- Y/P-codoped HfO<sub>2</sub> in the antipolar Pbca phase, 6.25 cation% Y and 6.25 cation% P, stress-free, one quasi-random Hf28Y2P2O64 cell: DFT (LDA) (remark: not checked against measurements) pseudocubic lattice parameter, shortest axis 5.017 angstrom, pseudocubic lattice parameter b<sub>pc</sub>, with a<sub>pc</sub> ≤ b<sub>pc</sub> ≤ c<sub>pc</sub> 5.027 angstrom, maximum pseudocubic lattice parameter 5.171 angstrom
- the gas-phase oxidative addition NbCp(CO)3 + SiH2Cl2 → NbH(SiHCl2)Cp(CO)3: PW6B95-D3(BJ)//ωB97X-D3(BJ) (remark: the same calculation in ωB97M-V missed its lab check on activation energies) H(TS) − ΣH(isolated starting reactants) at 298 K for step 2 of 2 on the singlet path -103.6 kJ/mol
- amorphous Ga-Zn oxide (Ga:Zn = 2:1), Ga atom (bonded to 4 O at 1.78 to 1.90 Å) (the lower in coupling of 2 such), defect-free, quenched sample 7: DFT-r2SCAN (remark: such values missed their lab check; a learned potential made the glass) nuclear quadrupole coupling constant C_Q of ⁷¹Ga -18.7 MHz, quadrupolar asymmetry parameter η<sub>Q</sub> 0.73
- WS<sub>2</sub> in P6<sub>3</sub>/mmc, 2H polytype: rev-vdW-DF2 unit-cell parameter a 3.171 angstrom, length of lattice vector c 12.430 angstrom
- the reaction SiH2I2* → SiHI2* + H* on Si-terminated NbSi2(10-12) precovered with 9.1 Cl per nm², 1.53 nm² cell: optB88-vdW//rev-vdW-DF2 (remark: the same calculation in rev-vdW-DF2 missed its lab check on clean surfaces' barriers; the surface itself rearranges; the layer rearranges into a lower form than its reference; it may split as it lands; the layer has a lower arrangement that the search missed; counts from the reactant's rearranged layer; the top may be too high, as its layer is in a higher form than the reactant's; the search may have missed a lower arrangement of the layer; may include a further rebuilding of the surface) activation energy from the adsorbed reactant 1.85 eV
- Si(110) slab with H atoms on the remaining surface sites, band of the antisymmetric Sn-H stretch of SnH3 bonded to Si (one mode per cell) at the reacting site after the step SnH4(g) → SnH3* + H* (at two bonded surface atoms (bare Si and bare Si)), 1.3 nm² cell: DFT-PBEsol (remark: the product may have lower forms) mean bond length ⟨r⟩ of the stretching bonds 1.720 angstrom
- P on In's site near the interface of pseudomorphic In0.5Ga0.5As on InP(001), 1.0 Å into the InP from interface 1, at a site bonded to 2 As + 2 P: DFT-HSE06 (remark: one site in one model; one charge is only metastable; this method missed its lab check) E<sub>T</sub>,vert(+1→0) − E<sub>V</sub>(In<sub>0.5</sub>Ga<sub>0.5</sub>As) 0.78 eV, ionic relaxation energy in charge state 0 after a vertical transition from charge state +1 0.20 eV, E<sub>T</sub>,vert(0→+1) − E<sub>V</sub>(In<sub>0.5</sub>Ga<sub>0.5</sub>As) 0.32 eV, ionic relaxation energy in charge state +1 after a vertical transition from charge state 0 0.26 eV, ΔQ = (Σ m<sub>i</sub> ΔR_i²)^½ between charge states +1 and 0 5.3 amu^½ Å
- amorphous indium gallium oxide with an atomic In:Ga ratio of 3:1, O atom (bonded to 2 In and 1 Ga at 1.87 to 2.33 Å), defect-free, quenched sample 7: DFT-r2SCAN (remark: such values missed their lab check; a learned potential made the glass) ¹⁷O quadrupole coupling constant (C_Q) -3.49 MHz, quadrupolar asymmetry parameter η<sub>Q</sub> 0.73
- AlCo in Pm-3m, cleavage along the (211) plane, cut between atomic planes 1.15 Å apart, with Co and Al outermost on both sides: RPBE on rescaled r2SCAN geometries (remark: not checked against measurements; alternating moments, which are left out, would lower it) unrelaxed work of separation (both surfaces combined) 4.86 J m-2, rigid-block cohesive strength estimated at the separation of maximum traction in r2SCAN 31.4 GPa
- amorphous oxide with a metal composition of In:Ga:Zn = 4:1:1, O atom (bonded to 1 In and 3 Ga at 1.85 to 2.54 Å), defect-free, quenched sample 7: DFT-r2SCAN (remark: such values missed their lab check; a learned potential made the glass; the sign means little, as η is near 1) ¹⁷O quadrupole coupling constant (C_Q) -3.24 MHz, quadrupolar asymmetry parameter η<sub>Q</sub> 0.99
- GaInZnO<sub>4</sub> in R3m, Y substituting for In, ordered model, neutral: PBEsol (partly with r2SCAN force constants) + T-matrix (remark: not checked against measurements; the real, disordered material conducts heat much less well) f<sub>res</sub>,min from the phonon scattering phase shifts, sharp or broad resonance 2.5 THz
- gaseous Cr(CO)5(NCMe), name: (acetonitrile)pentacarbonylchromium: binary-encounter-Bethe (BEB) theory on G0W0 levels//ωB97X-D3(BJ) (remark: not checked against measurements) total ionization cross section at an incident electron energy of 8 eV 0.292 Å², total ionization cross section at an incident electron energy of 10 eV 1.07 Å², total ionization cross section at an incident electron energy of 12 eV 1.77 Å², total ionization cross section at an incident electron energy of 15 eV 3.09 Å², total ionization cross section at an incident electron energy of 20 eV 7.97 Å², total ionization cross section at an incident electron energy of 30 eV 16.2 Å²
- fluorinated monoclinic ZrO2(-111), with 18.0 F per nm², ligand transfer F* + SnCl4 → Cl* + SnFCl3, which hands Cl to a top Zr atom (originally bonded to 5 F and 3 O), 1.33 nm² cell: rev-vdW-DF2//r2SCAN+rVV10 (remark: r2SCAN+rVV10 missed its lab check on barriers; a higher saddle may lie on the way; a more strongly bound state lies off this path; the ligand ends on another atom; the saddle may be that of another motion; the starting site has a lower form; the surface is metastable, as it has a lower form) effective activation energy E<sub>a</sub>,eff (largest uphill climb from any state to a later one, desorption included) 1.05 eV
- monoclinic HfO<sub>2</sub> in P2<sub>1</sub>/c, Rh substituting for Hf, charge 0, spin 1/2, about C1 symmetry, nucleus: O with 1 Rh at 2.09 Å and 3 Hf at 2.17 to 2.27 Å, 2.09 Å from the atom with the most spin: DFT-HSE06 smallest-magnitude principal value of the ¹⁷O hyperfine tensor -4.56 MHz, intermediate-magnitude principal value of the ¹⁷O hyperfine tensor -5.66 MHz, ¹⁷O A-tensor eigenvalue of largest magnitude -30.9 MHz, core-polarization contribution to the ¹⁷O isotropic hyperfine coupling constant 5.93 MHz
- glassy In<sub>2</sub>O<sub>3</sub>, In atom (neighbours O at 2.14, 2.17, 2.18, 2.25 and 2.28 Å; H at 1.85 Å; nearest metal In at 3.21 Å; 1.85 Å from the defect) at interstitial H (charge -1; as H on metal; nearest metals In at 1.9 Å, In at 2.8 Å, In at 2.8 Å, In at 3.1 Å and In at 3.5 Å): LAK ΔSCF on r2SCAN geometries (remark: not checked against measurements; a learned potential made the glass; usually not the lowest form at this charge; without the cell's charged background, about 0.2 eV higher per unit of positive charge) ΔBE(In 3d) relative to the In mean in the defect-free film -0.35 eV
- amorphous Si3N4 with 4.3 NH2 and 4.3 NH per nm², C atom (in a molecule with no bond to the surface; bonded to H, O and 2 C) of intact adsorbed iPrOH, coverage 0.86 per nm²: r2SCAN on r2SCAN+rVV10 geometries (remark: one small patch, and a learned potential made the glass; the surface is metastable, as it has a lower form) ground-state partial charge on C from Bader analysis 0.55 e, net Bader charge of the core-ionized carbon atom, core-hole charge included -0.55 e, number of electrons gained by the adsorbate on core-hole formation from Bader analysis, which overestimates the charge transfer 0.08
- conversion of adsorbed Al(CH<sub>3</sub>)<sub>2</sub>Cl and adsorbed NiCl<sub>2</sub> into adsorbed Al(CH<sub>3</sub>)<sub>2</sub>Cl<sub>2</sub> and adsorbed NiCl on Al/Ni-terminated NiAl(110): harmonic transition-state theory on optB88-vdW//rev-vdW-DF2 (remark: the same calculation in rev-vdW-DF2 missed its lab check on barriers; further bonds break past the saddle) lg(k<sub>f</sub>/s⁻¹) at 200 °C, site-normalised, unit coverages 10.3, lg(k<sub>f</sub>/s⁻¹) at 300 °C, site-normalised, unit coverages 10.7, lg(k<sub>f</sub>/s⁻¹) at 400 °C, site-normalised, unit coverages 10.9, log10 of the backward rate constant in site⁻¹ s⁻¹ at 300 °C and unit coverages 11.3
- gaseous ScCl3(py), name: trichloro(pyridine)scandium: binary-encounter-Bethe (BEB) theory on G0W0 levels//ωB97X-D3(BJ) (remark: not checked against measurements) total ionization cross section at an incident electron energy of 100 eV 25.6 Å², total ionization cross section at an incident electron energy of 200 eV 20.1 Å², total ionization cross section at an incident electron energy of 500 eV 11.7 Å², total ionization cross section at an incident electron energy of 1000 eV 7.06 Å²
- amorphous gallium zinc oxide with an atomic Ga:Zn ratio of 5:1, O atom (bonded to 3 Ga and 1 Zn; 3.53 Å from the defect) at an O vacancy (charge +2; the missing O was bonded to 2 Ga and 2 Zn; nearest metals Ga at 2.2 Å, Ga at 2.4 Å, Zn at 2.5 Å, Zn at 2.8 Å and Ga at 3.4 Å): LAK on r2SCAN geometries (remark: such values missed their lab check; a learned potential made the glass) ¹⁷O quadrupole coupling constant (C_Q) 2.26 MHz
- α-AlF3(01-12) at its fivefold site, ligand transfer F* + NbCl5 → Cl* + NbFCl4, which hands Cl to a top Al atom (originally bonded to 5 F), 1.92 nm² cell: r2SCAN+rVV10 (remark: not checked against measurements; the ligand ends on another atom) ΔE<sub>r</sub> from isolated reactants to desorbed products 0.11 eV
- atomic H adsorbate on Al-terminated RuAl(100) with a preadsorbed H density of 16.7 per nm², 1.07 nm² cell: r2SCAN+rVV10//rev-vdW-DF2 (remark: the same calculation in rev-vdW-DF2 missed its lab check on clean surfaces; the layer rearranges into a higher form than its reference, and a lower one may exist) formation energy with H<sub>2</sub>(g) as the reference state -0.46 eV, weakening of adsorption relative to the clean surface (positive if weaker) -0.36 eV
- hydroxylated rutile SnO2(110), with 4.7 terminal OH and 4.7 bridging OH per nm², reaction O-Sn(tBu)(NMe2)2* + H2O → O-Sn(tBu)(NMe2)(OH)* + HNMe2 (co-reactant's ligand exchange; following O-H* + Sn(tBu)(NMe2)3 → O-Sn(tBu)(NMe2)2* + HNMe2; the grafted Sn is bonded to one O of the surface), 1.29 nm² cell: RPBE//r2SCAN+rVV10 (remark: not checked against measurements; sensitive to the slab's thickness) E<sub>ads</sub> before reaction (negative = bound) -0.17 eV, reaction energy at the most stable site found, from separated reactants to separated products -0.76 eV
- Zn,Mo-codoped polar orthorhombic ZrO<sub>2</sub> (Pca2₁) with 6.25% Zn and 6.25% Mo on the cation sites, stress-free, one quasi-random Zr28Zn2Mo2O64 cell, uniform polarization reversal with the polar and spacer layers swapping roles: DFT-PBEsol (remark: the same calculation in r2SCAN+rVV10 missed its lab check; real films switch at far lower fields) E<sub>c</sub>,int from the path's maximum slope, forward direction 5.7 MV/cm, backward-switching intrinsic E<sub>c</sub>, from the steepest gradient of the energy–polarization path 6.0 MV/cm
- rutile TiO<sub>2</sub> in P4<sub>2</sub>/mnm, defect pair of Ga substituting for Ti and H at an interstitial site, charge 0, atom: Ti with 6 O at 1.85 to 2.13 Å and 1 H at 2.37 Å, 2.4 Å from the defect: HSE06 ΔSCF on r2SCAN geometries (remark: such values missed their lab check, which had only other elements) Ti 2p core-level shift relative to the perfect crystal -0.18 eV
- amorphous Ga-Zn oxide (Ga:Zn = 1:2), O atom (neighbours Ga at 1.88 Å (which has 5 O), Zn at 1.97 Å (4 O), Zn at 1.98 Å (3 O), Zn at 1.98 Å (3 O); 2.61 Å from the defect) at an O vacancy (charge 0; the missing O was bonded to 1 Ga and 2 Zn; nearest metals Ga at 1.5 Å, Zn at 1.5 Å, Zn at 2.1 Å, Ga at 3.2 Å and Zn at 3.4 Å): r2SCAN with a full core hole (remark: such values missed their lab check; a learned potential made the glass) change in oxygen K-edge X-ray absorption onset energy from that of the same atom without the defect -0.98 eV, O K-edge XANES centroid shift (same atom, with defect minus without) 0.10 eV
- Si<sub>0.5</sub>Ge<sub>0.5</sub>(100) with every Si–Ge dimer saturated by OH (on Si) and H (on Ge), adjacent dimers in a row oppositely oriented, surface Si atom (bonded to O, Si and Ge, and to O of the adsorbate; 1.3 Å below the adsorbate-free surface's top heavy atom) beside reacted N2O (split into N2 (with no bond to the surface) and O (on Si)), coverage 0.82 per nm²: r2SCAN+rVV10 (remark: one random arrangement of the alloy; other products may be lower) interatomic distance between bonded Si and O atoms 1.64 angstrom, d(Si–Si) 2.35 angstrom, interatomic distance between bonded Si and Ge atoms 2.45 angstrom, bond length between surface Si and adsorbate O 1.63 angstrom
- α-Al<sub>2</sub>O<sub>3</sub>, defect pair of N substituting for O and Zr substituting for Al, in its lowest form at each charge: DFT-HSE06 (remark: not checked against measurements) minimum principal component of the elastic dipole tensor for q = 0 (positive = expansive) 16.5 eV, P<sub>2</sub> (q = 0), elastic dipole tensor eigenvalue with P<sub>1</sub> ≤ P<sub>2</sub> ≤ P<sub>3</sub> (positive for expansion) 20.9 eV, largest principal value of the elastic dipole tensor in charge state 0 (positive for lattice expansion) 21.6 eV
- clean Si0.75Ge0.25(001)-2×1, band of the symmetric As-H stretch of AsH2 bonded to Si (one mode per cell) at the reacting site after the step AsH3(g) → AsH2* + H* (at the two atoms of one dimer (bare Si and bare Si)), 2.4 nm² cell: rev-vdW-DF2 (remark: the product may have lower forms) mean bond length ⟨r⟩ of the stretching bonds 1.541 angstrom
- dissociation of SiH<sub>3</sub>N(CH<sub>3</sub>)<sub>2</sub>* into N(CH<sub>3</sub>)<sub>2</sub>* and SiH<sub>3</sub>* on the Si-terminated CoSi<sub>2</sub>(111) slab precovered by PF<sub>3</sub> at 1.8 per nm², 1.12 nm² cell: r2SCAN+rVV10//rev-vdW-DF2 (remark: the same calculation in rev-vdW-DF2 missed its lab check on clean surfaces' barriers; a lower path may have been missed) activation energy from the adsorbed reactant 0.36 eV
- one N atom on free-standing monolayer 1H-MoS2 with two S vacancies, one in each face and as close as they can be: transition-state theory on RPBE-D3(0) on r2SCAN+rVV10 geometries (remark: not checked against measurements; bonds of the sheet break open; only between two bound sites, not for getting free; leaving the opening costs more; rough, by a factor of ten or more; no tunnelling) log₁₀ of the rate in s⁻¹ of crossing the membrane's permeation barrier from the landing site (T = 25 °C) 7.9, log₁₀ of the rate in s⁻¹ of crossing the membrane's permeation barrier from the landing site (T = 400 °C) 10.8
- amorphous-state HfOF<sub>2</sub>, ligand transfer F* + SiCl2(CH3)2 → Cl* + SiFCl(CH3)2, which hands Cl to a top Hf atom (originally bonded to 6 F), 1.39 nm² cell: RPBE//r2SCAN+rVV10 (remark: r2SCAN+rVV10 missed its lab check on barriers; a more strongly bound state lies off this path; one site of one small amorphous model; the barrier may be largely the molecule's release from another site) effective activation energy E<sub>a</sub>,eff (largest uphill climb from any state to a later one, desorption included) 1.03 eV
- alpha-cristobalite SiO<sub>2</sub> (101) surface carrying 4.9 × 10¹⁴ single silanols/cm², band of the O-H stretch of hydrogen-bonded OH bonded to Si (one mode per cell) at the reacting site after the step O-MoOCl3* + NH3 → O-MoOCl2(NH2)* + HCl (earlier: MoOCl4 binds at O-H and loses Cl as HCl), 1.6 nm² cell: DFT-PBEsol (remark: the product may have lower forms) mean bond length ⟨r⟩ of the stretching bonds 0.997 angstrom